First-principles data

* CHCHCHC(CH)CHC on Rh(111) with 4.0 preadsorbed CO per nm², 1.01 nm² of surface per periodic cell: rev-vdW-DF2 (remark: this method missed its lab check on clean surfaces) formation energy relative to CH4(g) and H2(g) 6.52 eV, adsorption energy difference from the bare surface (positive if weaker) -0.08 eV
* Ir(CH2CCH2) adsorbed on the Ir(111) surface: r2SCAN+rVV10//rev-vdW-DF2 (remark: the same calculation in rev-vdW-DF2 missed its lab check) E_f [reference phases: Ir(s), CH4(g), H2(g)] 3.99 eV
* CH3C(CH2)(CH3)NH2 adsorbed on Mo(110): rev-vdW-DF2 (remark: this method missed its lab check) ΔEf (vs. CH4(g), NH3(g), H2(g)) 1.40 eV
* RuO(C2H5)F3 adsorbed on the Ru(0001) surface: r2SCAN+rVV10//rev-vdW-DF2 (remark: the same calculation in rev-vdW-DF2 missed its lab check) formation energy (reference states: Ru(s), CH4(g), HF(g), H2O(g), H2(g)) 0.52 eV
* interstitial molecular N2 in low-density amorphous InGaZnO4 (ρ = 5.24 g/cm³), relative to N2 gas with EF at the conduction band minimum, for a void-adjacent site whose q = 0 configuration is molecular N2 with neither N metal-bound: HSE06 (relaxed in HSE06) (remark: a learned potential made the glass; not checked against measurements; without dispersion; one site in one model) formation energy in charge state 0 0.03 eV
* CHCCH(ads) on IrSi(011) (b < a < c setting) with outermost Si layer: rev-vdW-DF2 (remark: this method missed its lab check) formation energy relative to CH4(g) and H2(g) 4.09 eV
* interstitial H near the interfaces of Hf0.5Zr0.5O2 over SiO2 on Si(001), 1.4 Å into the amorphous Hf0.5Zr0.5O2 from interface 3, the second interface of SiO2 with Hf0.5Zr0.5O2, bonded to 1 O at charge +1, bonded to 2 Hf + 1 Zr at charge -1, Fermi level at the VBM of Si, against H2 molecules: hybrid DFT (HSE06) (remark: one site in one model; includes a wider rearrangement of the stack; its depth differs with its charge; not checked against measurements) defect formation energy in charge state -1 0.84 eV
* interstitial F in amorphous In-Ga-Zn oxide (In:Ga:Zn = 1:1:2), at a site where it rests at charge -1 as a fluoride ion, with F bonded to Zn at 2.05 Å, Zn at 2.36 Å, In at 2.53 Å, Fermi level at the conduction band minimum, against ½F2: HSE06 (relaxed in HSE06) (remark: a learned potential made the glass; not checked against measurements; one site in one model) formation energy in charge state -1 -3.07 eV